DFT results

Task: estimate the r2SCAN result for Ca1 Li1 Np2 O8 [C2/m].
Answer: distance between the nearest neptunium and oxygen atoms 1.87 angstrom, distance between the nearest lithium and oxygen atoms 2.23 angstrom and distance between the nearest calcium and oxygen atoms 2.29 angstrom

Q: What does r2SCAN+rVV10 give for UHSeBr [R3m]?
A: The distance between the nearest uranium and hydrogen atoms is 2.23 angstrom, the distance between the nearest uranium and selenium atoms is 2.84 angstrom and the distance between the nearest hydrogen and bromine atoms is 2.91 angstrom.